Calculated properties

bare W(110), bis(ethylcyclopentadienyl)ruthenium adsorbed on a full inhibitor layer of butylphosphonic acid (bound by BuPO3H2 → PC4H10O3* + ½ H2; 5.4 per nm²), less one molecule per cell,, 1.48 nm² cell by r2SCAN+rVV10 (remark: the reference layer relaxed to a lower form) => shortest H···H distance between the molecule and an inhibitor 2.21 Å, z-position of the precursor Ru relative to the top heavy atom of the undisturbed layer 2.8 Å, Bader net charge of the adsorbate 0.01 e